First-principles data

Calculations on a nanosheet of InGa5Te5Se (+2.25% in-plane biaxial strain) with RPBE (remark: doubtful) yield an ionization potential (IP) of 5.31 eV. Calculations on a sheet of CdGeI6 (+0.8% biaxial strain in its plane) with PBEsol yield an ionization potential (IP) of 6.11 eV.